DFT results

compound & space group & case & method & remark & result \\
\hline
alpha-Al2O3 & R-3c & interstitial Ru, charge +1, spin 1/2, about Ci symmetry, nucleus: O with 4 Al at 1.86 to 2.06 Å and 1 Ru at 2.23 Å, 2.23 Å from the atom with the most spin, mean of 2 alike & HSE06 & the sign means little, as η is near 1 & quadrupole coupling eQVzz/h of ¹⁷O 1.49 MHz; field-gradient asymmetry η 0.92 \\
wurtzite ZnO & P63mc & Ag on Zn's site next to a vacancy of Zn, charge 0, spin 1/2, about Cs symmetry, nucleus: O with 4 Zn at 1.98 Å, 2.98 Å from the atom with the most spin & HSE06 & the sign means little, as η is near 1 & quadrupole coupling eQVzz/h of ¹⁷O -0.45 MHz; field-gradient asymmetry η 0.98 \\
monoclinic ZrO2 & P21/c & N on O's site next to Y on Zr's site, charge -1, spin 1/2, on the O site with 4 Zr at a mean 2.21 Å, about C1 symmetry, nucleus: O with 3 Zr at 2.14 to 2.21 Å and 1 Y at 2.25 Å, 2.75 Å from the atom with the most spin & r²SCAN on HSE06 geometries & this charge is never the stable one & quadrupole coupling eQVzz/h of ¹⁷O 1.33 MHz; net spin on the atom (in its Voronoi cell) 0.024 electrons \\
beta-Ga2O3 & C2/m & Ge on Ga's site next to Ti on Ga's site, charge +1, spin 1/2, on the Ga site with 4 O at a mean 1.84 Å and the Ga site with 6 O at a mean 2.00 Å, about C1 symmetry, nucleus: O with 2 Ga at 1.82 to 1.94 Å and 1 Ti at 2.00 Å, 2.0 Å from the atom with the most spin & r²SCAN on HSE06 geometries & - & quadrupole coupling eQVzz/h of ¹⁷O -3.91 MHz; net spin on the atom (in its Voronoi cell) 0.019 electrons \\
hexagonal La2O3 & P-3m1 & Hf on La's site next to a vacancy of O, charge 0, spin 1/2, on the O site with 4 La at a mean 2.39 Å, about Cs symmetry, nucleus: O with 1 Hf at 2.04 Å and 3 La at 2.38 to 2.47 Å, 2.45 Å from the atom with the most spin, mean of 2 alike & HSE06 & this charge is never the stable one; the sign means little, as η is near 1 & quadrupole coupling eQVzz/h of ¹⁷O 0.68 MHz; field-gradient asymmetry η 0.90 \\
tetragonal SrTiO$_3$ & - & H$_{i}$–Mg$_{Ti}$ complex, charge 0, spin 1/2, about C1 symmetry, nucleus: O with 1 H at 1.82 Å, 1 Ti at 1.86 Å, 1 Mg at 2.07 Å and 3 Sr at 2.71 to 2.92 Å, 2.76 Å from the atom with the most spin & r²SCAN on HSE06 geometries & this charge is never the stable one; some of the distortion may be the host's own & quadrupole coupling eQVzz/h of ¹⁷O 1.09 MHz; net spin on the atom (in its Voronoi cell) 0.065 electrons \\
HfZrO4 & Pc & Ga on Hf's site next to Ta on Hf's site, polar orthorhombic phase, Hf and Zr in alternate (001) planes, charge +1, spin 1/2, about C1 symmetry, nucleus: O with 2 Hf at 2.03 to 2.23 Å and 1 Zr at 2.15 Å, 2.61 Å from the atom with the most spin & r²SCAN on HSE06 geometries & a lower, rearranged state exists & quadrupole coupling eQVzz/h of ¹⁷O 1.80 MHz; net spin on the atom (in its Voronoi cell) 0.099 electrons \\
bixbyite In$_2$O$_3$ & Ia$\bar{3}$ & Tc$_{In}$ center, charge +1, spin 3/2, on the In site with 6 O at a mean 2.18 Å, about S6 symmetry, nucleus: O with 4 In at 2.12 to 2.23 Å, 4.08 Å from the atom with the most spin, mean of 6 alike & r²SCAN on HSE06 geometries & - & quadrupole coupling eQVzz/h of ¹⁷O -1.15 MHz; net spin on the atom (in its Voronoi cell) 0.011 electrons \\
HfSiO$_4$ & I4$_1$/amd & V$_{O}$–Y$_{Hf}$ complex, charge 0, spin 1/2, about Cs symmetry, nucleus: O with 1 Si at 1.62 Å, 1 Hf at 2.11 Å and 1 Y at 2.33 Å, 3.5 Å from the atom with the most spin, mean of 2 alike & r²SCAN on HSE06 geometries & this charge is never the stable one & quadrupole coupling eQVzz/h of ¹⁷O -3.08 MHz; net spin on the atom (in its Voronoi cell) 0.019 electrons \\
ZrSiO4 & I41/amd & F on O's site next to interstitial H, charge -1, spin 1/2, about C1 symmetry, nucleus: O with 1 Si at 1.61 Å and 2 Zr at 2.19 Å, 2.19 Å from the atom with the most spin, the higher in isotropic coupling's size of 2 such & DD-PBE0 on HSE06 geometries & the sign means little, as η is near 1 & quadrupole coupling eQVzz/h of ¹⁷O 2.80 MHz \\
rutile SnO$_2$ & - & Zn$_{Sn}$–Sb$_{Sn}$ complex, charge +1, spin 1, about C1 symmetry, nucleus: O with 2 Sn at 2.17 to 2.18 Å and 1 Zn at 2.22 Å, 2.9 Å from the atom with the most spin & r²SCAN on HSE06 geometries & - & quadrupole coupling eQVzz/h of ¹⁷O -11.0 MHz; net spin on the atom (in its Voronoi cell) 0.791 electrons \\
Si$_2$N$_2$O & Cmc2$_1$ & B$_{Si}$–Al$_{Si}$ complex, charge 0, spin 1, about C1 symmetry, nucleus: O with 1 B at 1.44 Å and 1 Si at 1.63 Å, 2.42 Å from the atom with the most spin & r²SCAN on HSE06 geometries & - & quadrupole coupling eQVzz/h of ¹⁷O -6.30 MHz; net spin on the atom (in its Voronoi cell) 0.083 electrons \\
monoclinic HfO$_2$ & - & Si$_{Hf}$–Si$_{Hf}$ complex, charge +1, spin 1/2, about C1 symmetry, nucleus: O with 3 Hf at 2.06 to 2.18 Å, 2.56 Å from the atom with the most spin & r²SCAN on HSE06 geometries & - & quadrupole coupling eQVzz/h of ¹⁷O -1.09 MHz; net spin on the atom (in its Voronoi cell) 0.016 electrons \\
rutile TiO$_2$ & P4$_2$/mnm & Os$_{Ti}$ center, charge +3, spin 1/2, about D2h symmetry, nucleus: O with 1 Os at 1.88 Å and 2 Ti at 2.07 to 2.09 Å, 1.88 Å from the atom with the most spin, mean of 4 alike & r²SCAN on HSE06 geometries & - & quadrupole coupling eQVzz/h of ¹⁷O -2.15 MHz; net spin on the atom (in its Voronoi cell) 0.080 electrons \\
rutile GeO2 & P42/mnm & Cr on Ge's site, charge -1, spin 3/2, about D2h symmetry, nucleus: O with 2 Ge at 1.84 to 1.86 Å and 1 Cr at 1.94 Å, 1.94 Å from the atom with the most spin, mean of 4 alike & r²SCAN on HSE06 geometries & - & quadrupole coupling eQVzz/h of ¹⁷O 6.80 MHz; net spin on the atom (in its Voronoi cell) 0.031 electrons \\
α-quartz SiO$_2$ & - & Ge$_{Si}$–Ga$_{Si}$ complex, charge +1, spin 1, about C1 symmetry, nucleus: O with 2 Si at 1.59 to 1.64 Å, 4.09 Å from the atom with the most spin & r²SCAN on HSE06 geometries & - & quadrupole coupling eQVzz/h of ¹⁷O -4.06 MHz; net spin on the atom (in its Voronoi cell) 0.110 electrons \\
hexagonal BN & - & O$_{N}$–O$_{N}$ complex, at the measured lattice, charge +1, spin 1/2, about Cs symmetry, nucleus: O with 3 B at 1.45 to 1.56 Å, part of the defect, 1.56 Å from the atom with the most spin, mean of 2 alike & r²SCAN on HSE06 geometries & - & quadrupole coupling eQVzz/h of ¹⁷O 5.40 MHz; net spin on the atom (in its Voronoi cell) 0.052 electrons \\